Relaxed structures from a DFT study of interstitial H near the interface of HfO2 on Ga-terminated GaAs(001)

They can include metastable forms and reference structures, such as a clean host or a free molecule. Learned potentials proposed many of the starting structures, and made any amorphous part.

A periodic cell (As40Ga48H3Hf38O87, charge +1), relaxed in r2SCAN:
216
Lattice="11.3358 0 0 0 11.3358 0 0.2078 -0.655 27.7449" pbc="T T T"
Ga 3.361 10.859 0.132
Ga 5.521 8.33 0.227
Ga 11.059 3.054 0.344
Ga 8.225 0.373 0.445
Ga 5.911 2.65 0.41
Ga 2.5 5.581 0.44
Ga 0.365 8.186 0.519
Ga 8.671 5.584 0.771
As 4.321 1.273 1.621
As 7.159 9.757 1.603
As 4.203 6.902 1.731
As 1.651 9.842 1.715
As 9.945 1.426 1.81
As 1.338 4.081 1.869
As 7.136 4.144 1.913
As 10.114 7.054 1.984
Ga 2.908 2.672 3.138
Ga 0.13 11.249 3.11
Ga 5.754 11.185 3.099
Ga 5.683 5.6 3.212
Ga 2.887 8.36 3.221
Ga 8.594 8.51 3.206
Ga 8.56 2.764 3.329
Ga 0.093 5.565 3.375
As 1.499 1.299 4.589
As 7.136 1.266 4.605
As 4.299 4.128 4.587
As 7.152 7.025 4.578
As 4.33 9.808 4.576
As 10.042 9.883 4.598
As 9.974 4.16 4.723
As 1.531 6.986 4.709
Ga 2.91 -0.127 6.02
Ga 8.598 -0.083 6.04
Ga 5.743 2.724 6.013
Ga 5.743 8.416 6.02
Ga 0.092 2.71 6.051
Ga 2.941 5.548 6.077
Ga 8.53 5.602 6.064
Ga 0.078 8.428 6.052
As 4.335 1.305 7.416
As 1.508 4.125 7.446
As 9.979 7.008 7.442
As 7.166 9.825 7.424
As 10.009 1.317 7.479
As 7.142 4.147 7.475
As 4.355 6.989 7.47
As 1.496 9.821 7.487
Ga 5.756 -0.093 8.847
Ga 2.956 2.732 8.842
Ga 0.067 5.552 8.816
Ga 0.072 -0.102 8.919
Ga 8.592 2.733 8.901
Ga 5.75 5.582 8.916
Ga 2.92 8.39 8.905
Ga 8.555 8.412 8.851
As 1.565 1.333 10.26
As 7.163 1.293 10.3
As 4.329 4.139 10.303
As 10.016 4.182 10.294
As 1.487 6.903 10.255
As 7.168 7.029 10.313
As 4.367 9.835 10.29
As 9.922 9.815 10.289
Ga 0.197 2.789 11.641
Ga 11.34 8.313 11.58
Ga 2.97 -0.064 11.705
Ga 5.765 2.727 11.706
Ga 2.889 5.514 11.747
Ga 8.596 5.617 11.706
Ga 8.476 -0.172 11.794
Ga 5.766 8.454 11.762
As 10.089 1.34 12.91
As 1.501 9.701 12.856
As 7.169 4.219 13.117
As 4.328 6.996 13.069
As 4.382 1.36 13.192
As 9.955 7.008 13.172
As 1.521 4.095 13.26
As 7.055 9.793 13.369
Ga 11.18 10.883 14.077
Ga 8.593 2.633 14.245
Ga 2.768 8.301 14.393
Ga 5.569 5.477 14.489
Ga 0.271 5.817 14.476
Ga 5.991 0.305 14.732
Ga 3.26 2.966 14.662
Ga 8.703 8.494 14.708
O 7.559 1.286 14.921
O 9.831 9.944 14.96
O 1.615 6.986 15.064
O 4.285 4.377 15.329
H 3.309 9.271 15.481
O 0.604 -0.16 15.747
O 9.057 2.961 16.041
O 3.134 1.981 16.182
O 5.94 6.073 16.203
O 11.136 5.403 16.251
O 8.218 7.801 16.398
O 10.865 8.08 16.518
O 5.847 0.77 16.554
O 5.469 9.073 16.826
Hf 7.849 1.448 17.013
Hf 10.499 10.167 16.955
Hf 1.701 0.871 17.054
Hf 1.363 6.961 17.12
O 3.432 7.225 17.146
O 8.784 -0.206 17.214
O 0.774 2.72 17.161
O 3.386 -0.252 17.328
Hf 10.423 3.808 17.268
Hf 4.229 5.238 17.271
Hf 6.426 7.567 17.492
O 2.196 5.109 17.619
O 1.646 8.961 17.751
Hf 3.742 9.2 17.847
Hf 9.704 7.343 17.947
Hf 4.589 1.41 18.032
O 11.393 0.258 18.205
O 4.078 3.473 18.293
O 9.239 5.31 18.281
O 6.594 2.058 18.601
O 9.198 2.301 18.571
O 5.329 6.106 18.723
Hf 1.964 3.529 18.849
O 10.303 9.162 18.771
O 0.194 6.915 18.887
O 2.486 1.522 18.993
O 7.889 7.856 18.951
O 11.26 3.893 19.179
O 5.025 8.532 19.375
O 4.958 0.163 19.528
Hf 0.889 8.961 19.65
Hf 10.569 1.096 19.852
O 2.553 7.325 20.031
O 2.743 10.062 20.029
Hf 9.616 4.706 20.161
Hf 7.65 2.116 20.3
O 8.79 0.43 20.455
Hf 4.517 6.773 20.545
O 2.257 4.579 20.573
O 0.241 10.725 20.659
O 7.709 4.119 20.831
Hf 4.891 10.022 20.843
Hf 7.918 8.075 20.896
O 0.801 1.871 21.02
Hf 2.325 0.435 21.102
O 9.721 2.747 21.062
O 9.271 6.561 21.07
O 5.021 4.762 21.284
O 6.44 6.816 21.363
O 11.138 5.071 21.534
Hf 1.452 6.386 21.469
O 0.477 8.186 21.509
O 6.753 9.692 21.508
O 9.24 9.453 21.641
O 3.532 2.16 21.706
O 6.753 1.178 21.86
O 4.36 8.349 21.977
Hf 3.384 4.059 22.206
O 4.091 -0.132 22.259
Hf 8.104 -0.333 22.354
Hf 11.258 3.103 22.421
Hf 6.668 4.952 22.406
O 3.226 6.211 22.419
Hf 11.081 9.854 22.59
O 1.588 -0.537 22.775
O 9.985 0.333 23.006
Hf 10.041 6.263 23.042
O 1.631 3.88 23.21
O 7.998 6.204 23.312
Hf 4.738 1.466 23.364
O 0.688 6.415 23.505
O 6.362 3.089 23.569
O 9.936 4.21 23.571
O 10.097 8.253 23.628
Hf 4.214 7.64 23.849
O 0.407 1.951 24
O 5.576 5.691 24.051
O 3.915 3.447 24.178
O 8.081 10.323 24.341
O 6.174 8.063 24.424
O 3.065 1.132 24.547
O 2.32 8.318 24.464
O 4.44 9.748 24.499
Hf 2.543 10.396 24.619
O 6.038 0.645 24.716
O 11.327 10.201 24.736
Hf 10.554 0.751 25.002
Hf 1.935 2.947 25.082
O 3.359 6.151 25.227
O 9.147 2.158 25.308
Hf 7.145 2.362 25.293
O 9.598 6.339 25.285
Hf 7.382 6.529 25.258
Hf 6.32 9.84 25.32
Hf 1.416 6.615 25.377
O 7.757 4.402 25.502
Hf 9.833 8.734 25.498
Hf 9.857 4.295 25.589
O 0.615 4.59 25.576
Hf 4.751 4.7 25.675
O 7.939 8.376 26.156
O 0.498 1.785 26.426
O 11.4 7.958 26.485
O 5.733 3.018 26.603
O 3.103 3.896 26.649
O 2.422 10.558 26.551
O 5.849 6.269 26.66
O 9.79 10.617 26.761
O 5.144 9.287 27.13
O 7.309 0.837 27.206
H 10.625 10.581 27.26
H 8.231 5.895 27.463
O 1.753 6.334 27.481
O 10.021 3.732 27.569

A periodic cell (As40Ga48H3Hf38O87, charge +1), relaxed in r2SCAN:
216
Lattice="11.3358 0 0 0 11.3358 0 0.2078 -0.655 27.7449" pbc="T T T"
Ga 8.254 0.314 0.192
Ga 5.511 8.314 0.216
Ga 3.345 10.847 0.186
Ga 11.1 3.138 0.336
Ga 5.875 2.653 0.405
Ga 2.529 5.558 0.435
H 11.011 0.43 0.519
Ga 0.413 8.179 0.569
Ga 8.704 5.621 0.767
As 10.16 1.175 1.528
As 7.189 9.757 1.536
As 4.321 1.274 1.647
As 4.23 6.874 1.743
As 1.703 9.8 1.798
As 1.371 4.086 1.897
As 7.146 4.16 1.881
As 10.141 7.058 2.012
Ga 5.777 11.152 3.041
Ga 2.93 2.659 3.161
Ga 5.7 5.606 3.234
Ga 8.598 8.524 3.181
Ga 0.202 11.184 3.207
Ga 2.945 8.316 3.259
Ga 0.132 5.58 3.375
Ga 8.341 2.96 3.548
As 7.151 1.196 4.614
As 1.541 1.29 4.63
As 4.326 4.116 4.602
As 7.184 7.026 4.581
As 4.383 9.794 4.582
As 10.051 9.849 4.627
As 10.04 4.144 4.739
As 1.564 6.966 4.743
Ga 5.756 2.713 6.034
Ga 5.775 8.404 6.037
Ga 2.955 11.182 6.036
Ga 8.645 -0.108 6.079
Ga 0.128 2.672 6.093
Ga 2.972 5.529 6.103
Ga 8.549 5.603 6.077
Ga 0.105 8.407 6.075
As 4.364 1.283 7.433
As 7.19 9.812 7.442
As 10.03 1.304 7.508
As 1.533 4.111 7.464
As 7.167 4.136 7.48
As 4.38 6.981 7.481
As 10.007 6.989 7.458
As 1.522 9.809 7.497
Ga 0.091 5.535 8.836
Ga 0.1 -0.12 8.939
Ga 5.783 -0.108 8.869
Ga 2.981 2.716 8.857
Ga 8.609 2.725 8.921
Ga 5.768 5.572 8.928
Ga 2.941 8.377 8.917
Ga 8.576 8.396 8.866
As 1.587 1.321 10.27
As 7.181 1.286 10.31
As 4.346 4.131 10.31
As 10.033 4.173 10.304
As 1.506 6.895 10.263
As 7.184 7.017 10.319
As 4.382 9.825 10.297
As 9.943 9.802 10.296
Ga 0.215 2.78 11.648
Ga 11.357 8.301 11.59
Ga 2.985 -0.077 11.718
Ga 5.778 2.719 11.714
Ga 8.61 5.609 11.715
Ga 8.493 -0.182 11.802
Ga 2.902 5.507 11.758
Ga 5.779 8.445 11.768
As 10.105 1.332 12.906
As 1.513 9.69 12.861
As 7.179 4.213 13.117
As 4.34 6.991 13.073
As 4.39 1.355 13.19
As 9.965 7.004 13.172
As 1.524 4.095 13.262
As 7.066 9.788 13.362
Ga 11.188 10.874 14.076
Ga 8.605 2.626 14.238
Ga 2.775 8.288 14.402
Ga 5.579 5.471 14.49
Ga 0.27 5.814 14.489
Ga 6.002 0.3 14.724
Ga 3.263 2.968 14.656
Ga 8.71 8.49 14.707
O 7.573 1.275 14.903
O 9.829 9.946 14.947
O 1.621 6.976 15.062
O 4.288 4.376 15.316
H 3.312 9.278 15.47
O 0.604 -0.16 15.739
O 9.059 2.966 16.025
O 3.133 1.99 16.17
O 5.94 6.066 16.199
O 11.121 5.413 16.256
O 8.207 7.792 16.375
O 5.85 0.78 16.531
O 10.866 8.083 16.495
O 5.463 9.08 16.798
Hf 1.69 0.886 17.047
Hf 7.852 1.453 17.005
Hf 10.496 10.167 16.953
O 0.773 2.733 17.147
Hf 1.361 6.967 17.128
O 3.431 7.23 17.129
O 8.781 -0.204 17.196
O 3.37 -0.241 17.289
Hf 10.415 3.803 17.277
Hf 4.222 5.237 17.267
Hf 6.405 7.569 17.483
O 2.191 5.114 17.623
O 1.636 8.962 17.752
Hf 3.732 9.215 17.82
Hf 9.7 7.329 17.917
Hf 4.584 1.414 18.004
O 11.39 0.256 18.193
O 4.074 3.474 18.286
O 9.243 5.304 18.284
O 9.203 2.319 18.541
O 6.593 2.058 18.587
O 5.317 6.098 18.715
O 10.291 9.152 18.753
Hf 1.966 3.538 18.862
O 0.183 6.913 18.875
O 7.889 7.828 18.912
O 2.471 1.529 18.981
O 11.259 3.872 19.189
O 4.99 8.513 19.335
O 4.946 0.131 19.453
Hf 0.873 8.97 19.659
Hf 10.582 1.131 19.832
O 2.529 7.339 20.035
O 2.719 10.074 20.014
Hf 9.614 4.718 20.174
Hf 7.647 2.134 20.293
O 8.812 0.458 20.414
Hf 4.503 6.777 20.541
O 2.267 4.595 20.574
O 0.21 10.741 20.66
O 7.704 4.133 20.824
Hf 4.857 10.02 20.8
Hf 7.915 8.072 20.854
O 0.791 1.883 21.037
Hf 2.312 0.445 21.108
O 9.715 2.756 21.068
O 9.256 6.553 21.081
O 5.021 4.775 21.287
O 6.431 6.826 21.344
O 6.757 9.709 21.299
O 11.139 5.097 21.532
Hf 1.437 6.396 21.474
O 0.443 8.183 21.514
O 9.243 9.414 21.621
O 3.493 2.183 21.704
O 6.741 1.196 21.827
O 4.367 8.356 21.966
O 4.112 -0.096 22.202
Hf 3.391 4.072 22.219
Hf 8.06 -0.359 22.264
Hf 11.254 3.135 22.427
Hf 6.671 4.981 22.406
O 3.212 6.227 22.421
Hf 11.066 9.871 22.612
O 1.6 10.777 22.745
O 9.89 0.208 23.15
Hf 10.03 6.328 23.065
O 1.627 3.901 23.213
O 7.973 6.279 23.323
Hf 4.696 1.463 23.383
O 9.898 4.259 23.536
O 0.674 6.432 23.52
O 6.359 3.094 23.57
O 10.098 8.329 23.718
Hf 4.145 7.655 23.847
O 0.327 1.987 24.007
O 5.554 5.664 24.035
O 7.647 10.278 24.075
O 3.902 3.422 24.186
O 2.975 1.123 24.52
O 2.28 8.311 24.522
O 4.337 9.782 24.46
O 6.033 8.021 24.555
Hf 2.402 10.402 24.684
O 5.895 0.736 24.837
O 11.486 10.237 24.774
Hf 10.535 0.723 25.109
Hf 1.911 2.933 25.064
O 3.332 6.135 25.226
O 9.127 2.18 25.31
Hf 7.121 2.385 25.303
O 9.613 6.312 25.29
Hf 7.381 6.553 25.268
Hf 6.166 9.878 25.289
Hf 1.388 6.588 25.402
O 7.751 4.426 25.523
Hf 9.847 4.275 25.551
O 0.602 4.591 25.581
Hf 9.886 8.789 25.613
Hf 4.744 4.707 25.665
O 7.969 8.365 26.129
O 0.512 1.829 26.436
O 9.519 10.68 26.416
O 5.732 3.075 26.647
O 3.093 3.882 26.65
O 11.418 7.937 26.561
O 2.425 10.608 26.623
O 5.843 6.247 26.684
O 7.277 0.896 27.213
O 5.075 9.266 27.181
H 8.192 5.939 27.529
O 1.778 6.319 27.518
O 10.027 3.762 27.577

A periodic cell (As40Ga48H3Hf38O87, charge -1), relaxed in r2SCAN:
216
Lattice="11.3358 0 0 0 11.3358 0 0.2078 -0.655 27.7449" pbc="T T T"
Ga 8.319 0.351 0.249
H 9.969 9.27 0.188
Ga 3.349 10.823 0.222
Ga 5.526 8.32 0.263
Ga 11.073 3.049 0.379
Ga 2.429 5.605 0.442
Ga 0.118 8.34 0.428
Ga 5.916 2.67 0.451
Ga 8.707 5.577 0.803
As 7.205 9.768 1.554
As 4.344 1.26 1.66
As 4.191 6.874 1.737
As 1.621 9.774 1.72
As 9.951 1.365 1.756
As 1.366 4.053 1.899
As 7.158 4.14 1.945
As 10.169 6.984 2.044
Ga 5.794 11.147 3.074
Ga 0.148 11.226 3.067
Ga 2.929 2.643 3.155
Ga 5.686 5.591 3.214
Ga 2.874 8.326 3.211
Ga 8.615 8.473 3.155
Ga 8.588 2.702 3.291
Ga 0.109 5.501 3.414
As 7.152 1.239 4.603
As 1.496 1.272 4.59
As 4.312 4.114 4.603
As 7.157 7.023 4.575
As 4.337 9.784 4.56
As 10.047 9.865 4.576
As 9.974 4.099 4.737
As 1.541 6.955 4.73
Ga 8.614 -0.108 6.026
Ga 5.761 2.704 6.003
Ga 8.534 5.579 6.04
Ga 0.078 8.416 6.033
Ga 5.745 8.404 6.01
Ga 2.92 11.186 6
Ga 0.102 2.675 6.059
Ga 2.956 5.532 6.089
As 4.341 1.288 7.407
As 9.982 6.99 7.429
As 7.171 9.812 7.423
As 10.015 1.29 7.489
As 1.514 4.106 7.452
As 7.151 4.134 7.475
As 4.367 6.98 7.48
As 1.501 9.806 7.481
Ga 5.761 -0.101 8.838
Ga 2.968 2.714 8.836
Ga 0.073 5.543 8.807
Ga 8.562 8.396 8.84
Ga 0.083 -0.119 8.92
Ga 8.604 2.723 8.896
Ga 5.763 5.572 8.915
Ga 2.923 8.381 8.898
As 1.574 1.325 10.264
As 7.165 1.291 10.294
As 4.331 4.134 10.299
As 10.025 4.177 10.295
As 1.488 6.898 10.253
As 7.183 7.017 10.316
As 4.367 9.832 10.285
As 9.927 9.801 10.285
Ga 0.212 2.793 11.643
Ga 11.344 8.307 11.582
Ga 2.971 -0.073 11.71
Ga 5.772 2.733 11.698
Ga 2.886 5.508 11.744
Ga 8.614 5.613 11.717
Ga 5.77 8.449 11.745
Ga 8.481 -0.176 11.78
As 10.096 1.34 12.895
As 1.499 9.691 12.866
As 4.334 6.991 13.05
As 7.177 4.219 13.124
As 4.381 1.377 13.179
As 9.964 7.015 13.187
As 1.51 4.116 13.276
As 7.055 9.792 13.348
Ga 11.163 10.875 14.073
Ga 8.611 2.633 14.248
Ga 2.791 8.295 14.394
Ga 5.588 5.505 14.493
Ga 0.272 5.846 14.531
Ga 6.014 0.327 14.684
Ga 3.272 3.003 14.652
Ga 8.69 8.505 14.715
O 7.609 1.255 14.906
O 9.806 9.961 14.961
O 1.659 6.973 15.094
O 4.304 4.404 15.318
H 3.372 9.27 15.439
O 0.57 -0.129 15.734
O 9.047 2.981 16.041
O 3.135 2.041 16.175
O 5.949 6.112 16.201
O 11.085 5.457 16.286
O 8.225 7.817 16.396
O 5.831 0.85 16.478
O 10.92 8.13 16.504
O 5.499 9.137 16.848
Hf 1.659 0.934 17.022
Hf 7.839 1.461 17.019
Hf 10.484 10.191 16.968
O 0.776 2.783 17.114
O 3.324 -0.209 17.165
O 8.757 -0.195 17.212
Hf 1.432 7.029 17.163
O 3.498 7.278 17.2
Hf 10.408 3.824 17.295
Hf 4.242 5.262 17.276
Hf 6.394 7.593 17.533
O 2.212 5.146 17.637
O 1.702 8.999 17.805
Hf 9.738 7.332 17.901
Hf 3.799 9.347 17.91
Hf 4.557 1.391 17.955
O 11.374 0.304 18.186
O 4.089 3.478 18.275
O 9.271 5.318 18.322
O 6.556 1.976 18.633
O 9.177 2.344 18.556
O 5.363 6.05 18.734
O 10.31 9.164 18.757
Hf 1.999 3.558 18.87
O 0.217 6.939 18.872
O 7.926 7.807 18.924
O 2.487 1.533 18.951
O 4.921 -0.172 19.169
O 11.278 3.847 19.198
O 5.056 8.444 19.362
Hf 0.891 8.965 19.694
Hf 10.617 1.146 19.864
O 2.733 10.07 20.046
O 2.552 7.336 20.08
Hf 9.642 4.722 20.211
Hf 7.674 2.141 20.295
O 8.847 0.464 20.415
O 2.324 4.601 20.579
Hf 4.537 6.744 20.557
O 0.232 10.749 20.673
O 7.736 4.131 20.844
Hf 4.898 9.991 20.806
Hf 7.937 8.049 20.871
O 0.823 1.893 21.061
O 9.749 2.757 21.091
O 9.288 6.549 21.119
Hf 2.305 0.424 21.167
O 5.074 4.746 21.321
O 6.8 9.71 21.277
O 6.461 6.806 21.376
O 11.184 5.098 21.535
Hf 1.475 6.39 21.525
O 0.451 8.171 21.541
O 3.504 2.172 21.712
O 9.267 9.388 21.655
O 6.748 1.175 21.788
O 4.409 8.352 21.947
O 4.165 -0.081 22.154
Hf 3.437 4.052 22.243
Hf 8.098 -0.358 22.261
O 3.267 6.209 22.45
Hf 11.281 3.153 22.461
Hf 6.714 4.954 22.468
Hf 11.071 9.845 22.678
O 1.626 10.746 22.764
Hf 10.058 6.368 23.12
O 9.92 0.197 23.152
O 1.669 3.907 23.223
Hf 4.732 1.454 23.418
O 8.003 6.282 23.357
O 9.926 4.28 23.549
O 0.704 6.424 23.53
O 6.394 3.052 23.576
Hf 4.2 7.658 23.849
O 10.107 8.345 23.813
O 0.364 1.99 24.017
O 5.597 5.636 24.069
O 7.622 10.334 24.055
O 3.938 3.417 24.213
O 2.351 8.303 24.431
O 4.399 9.789 24.448
O 3.002 1.105 24.502
O 6.08 8.011 24.561
Hf 2.446 10.361 24.702
O 0.187 10.263 24.796
O 5.898 0.744 24.884
Hf 10.575 0.734 25.142
Hf 1.945 2.922 25.088
O 9.154 2.184 25.296
O 3.448 6.212 25.308
O 9.637 6.298 25.346
Hf 7.431 6.569 25.314
Hf 6.217 9.857 25.322
Hf 7.146 2.371 25.352
Hf 1.47 6.527 25.408
O 7.764 4.411 25.529
Hf 9.866 4.267 25.584
O 0.624 4.544 25.566
Hf 4.788 4.723 25.724
Hf 9.969 8.832 25.77
O 7.982 8.413 26.112
O 0.358 7.965 26.27
O 9.553 -0.584 26.44
O 0.538 1.796 26.463
O 2.489 10.614 26.616
O 5.742 3.079 26.675
O 3.088 3.925 26.65
O 5.907 6.248 26.724
O 7.321 0.929 27.229
O 5.079 9.252 27.193
H 8.254 5.917 27.533
O 1.611 6.306 27.543
O 10.039 3.723 27.585

A periodic cell (As40Ga48H3Hf38O87, charge -1), relaxed in r2SCAN:
216
Lattice="11.3358 0 0 0 11.3358 0 0.2078 -0.655 27.7449" pbc="T T T"
Ga 3.492 10.689 0.122
Ga 8.264 0.386 0.244
Ga 5.387 8.454 0.179
H 3.638 9.03 0.301
Ga 5.871 2.677 0.434
Ga 11.023 3.047 0.396
Ga 2.503 5.587 0.481
Ga 0.369 8.22 0.577
Ga 8.634 5.583 0.769
As 4.296 1.224 1.615
As 7.146 9.788 1.553
As 9.886 1.381 1.784
As 4.231 6.868 1.771
As 1.548 9.929 1.786
As 1.319 4.076 1.892
As 7.101 4.153 1.945
As 10.08 7.048 1.992
Ga 2.871 2.612 3.128
Ga 5.764 11.188 3.079
Ga 11.342 11.212 3.148
Ga 2.833 8.368 3.175
Ga 8.528 8.512 3.176
Ga 8.536 2.73 3.297
Ga 5.636 5.56 3.26
Ga 0.058 5.561 3.383
As 1.432 1.273 4.595
As 7.111 1.264 4.621
As 4.249 4.077 4.613
As 7.114 7.014 4.59
As 4.307 9.8 4.553
As 9.949 9.855 4.646
As 9.937 4.139 4.719
As 1.506 6.986 4.711
Ga 2.879 -0.142 5.994
Ga 0.061 2.703 6.048
Ga 5.71 2.701 6.024
Ga 5.701 8.414 6.01
Ga 11.375 8.414 6.048
Ga 8.539 -0.094 6.066
Ga 2.901 5.532 6.071
Ga 8.5 5.59 6.053
As 4.298 1.282 7.423
As 9.947 6.992 7.448
As 7.112 9.814 7.447
As 9.977 1.309 7.487
As 1.471 4.117 7.456
As 7.114 4.138 7.481
As 4.321 6.978 7.47
As 1.467 9.811 7.484
Ga 2.928 2.721 8.836
Ga 11.372 5.545 8.821
Ga 8.524 8.403 8.847
Ga 5.712 -0.103 8.86
Ga 11.383 -0.109 8.914
Ga 8.566 2.728 8.902
Ga 5.724 5.578 8.911
Ga 2.888 8.381 8.899
As 1.542 1.327 10.264
As 7.135 1.289 10.303
As 4.302 4.133 10.3
As 9.99 4.176 10.304
As 1.458 6.897 10.26
As 7.145 7.021 10.319
As 4.333 9.824 10.302
As 9.897 9.806 10.287
Ga 0.181 2.788 11.643
Ga 11.313 8.308 11.583
Ga 2.942 -0.07 11.71
Ga 5.743 2.731 11.702
Ga 2.865 5.509 11.744
Ga 8.577 5.616 11.714
Ga 8.454 -0.177 11.789
Ga 5.744 8.45 11.762
As 10.071 1.337 12.903
As 1.476 9.691 12.86
As 7.146 4.222 13.124
As 4.307 6.99 13.063
As 4.364 1.364 13.186
As 9.935 7.007 13.187
As 1.498 4.101 13.267
As 7.038 9.787 13.368
Ga 11.156 10.879 14.073
Ga 8.586 2.642 14.241
Ga 2.76 8.3 14.395
Ga 5.56 5.499 14.499
Ga 0.258 5.827 14.501
Ga 5.991 0.315 14.71
Ga 3.254 2.985 14.655
Ga 8.681 8.493 14.729
O 7.571 1.276 14.906
O 9.814 9.941 14.96
O 1.619 6.98 15.078
O 4.279 4.391 15.325
H 3.33 9.274 15.453
O 0.589 -0.151 15.731
O 9.047 2.978 16.03
O 3.132 1.998 16.166
O 5.926 6.103 16.208
O 11.118 5.413 16.265
O 8.2 7.813 16.415
O 5.841 0.798 16.518
O 10.865 8.084 16.513
O 5.459 9.105 16.856
Hf 1.687 0.892 17.032
Hf 7.851 1.454 17.008
Hf 10.497 10.167 16.959
O 0.774 2.738 17.145
Hf 1.374 6.978 17.142
O 8.778 -0.203 17.198
O 3.442 7.25 17.176
O 3.361 -0.241 17.259
Hf 10.415 3.806 17.288
Hf 4.224 5.248 17.278
Hf 6.391 7.587 17.536
O 2.195 5.118 17.632
O 1.645 8.975 17.756
Hf 9.699 7.339 17.945
Hf 3.738 9.252 17.902
Hf 4.585 1.394 18
O 11.391 0.268 18.182
O 4.081 3.47 18.279
O 9.253 5.311 18.306
O 9.21 2.315 18.536
O 6.592 2.035 18.601
O 5.333 6.075 18.729
O 10.304 9.163 18.764
Hf 1.98 3.536 18.87
O 0.191 6.92 18.884
O 2.492 1.519 18.971
O 7.896 7.841 18.961
O 11.273 3.876 19.188
O 4.976 0.018 19.37
O 5.048 8.482 19.369
Hf 0.891 8.961 19.668
Hf 10.607 1.119 19.843
O 2.545 7.326 20.031
O 2.757 10.056 19.993
Hf 9.633 4.714 20.198
Hf 7.681 2.128 20.291
O 8.839 0.437 20.401
O 2.292 4.593 20.572
Hf 4.517 6.752 20.56
O 0.258 10.738 20.644
O 7.726 4.124 20.842
Hf 4.915 10 20.831
Hf 7.929 8.053 20.915
O 0.822 1.88 21.032
Hf 2.336 0.431 21.106
O 9.738 2.742 21.056
O 9.289 6.555 21.098
O 5.035 4.751 21.299
O 6.438 6.805 21.364
O 6.781 9.692 21.444
O 11.159 5.069 21.543
Hf 1.446 6.383 21.484
O 0.48 8.183 21.515
O 9.278 9.418 21.634
O 3.507 2.184 21.703
O 6.796 1.182 21.811
O 4.359 8.347 21.956
O 4.153 -0.079 22.173
Hf 3.399 4.069 22.242
Hf 8.148 -0.336 22.3
Hf 6.674 4.939 22.446
O 3.228 6.218 22.42
Hf 11.259 3.089 22.459
Hf 11.107 9.871 22.624
O 1.651 10.76 22.728
O 10.01 0.281 23.052
Hf 10.051 6.298 23.103
O 1.629 3.884 23.21
O 7.987 6.245 23.322
Hf 4.705 1.478 23.394
O 9.913 4.219 23.539
O 0.703 6.408 23.518
O 6.34 3.072 23.563
O 10.158 8.308 23.72
Hf 4.172 7.644 23.851
O 0.378 1.974 24.047
O 5.543 5.651 24.045
O 3.893 3.437 24.208
O 7.965 10.332 24.179
O 6.115 8.017 24.433
O 4.367 9.74 24.412
O 3.019 1.118 24.527
O 2.282 8.306 24.512
O 5.974 0.687 24.747
Hf 2.457 10.384 24.688
O 11.497 10.261 24.753
Hf 10.553 0.727 25.144
Hf 1.923 2.952 25.097
O 3.322 6.152 25.235
Hf 6.267 9.875 25.181
O 9.132 2.168 25.259
Hf 7.127 2.367 25.339
O 9.635 6.251 25.267
Hf 7.396 6.545 25.281
Hf 1.375 6.607 25.422
O 7.742 4.399 25.511
Hf 9.856 4.244 25.572
O 0.609 4.573 25.58
Hf 9.882 8.864 25.601
Hf 4.734 4.735 25.709
O 8.021 8.33 26.087
O 9.612 -0.623 26.524
O 0.483 1.8 26.472
O 11.39 7.949 26.535
O 5.698 3.072 26.632
O 2.553 10.557 26.602
O 3.079 3.91 26.673
O 5.801 6.336 26.652
O 5.537 9.58 27.027
O 7.345 1.023 27.201
H 8.179 5.899 27.475
O 1.722 6.324 27.529
O 9.988 3.724 27.58
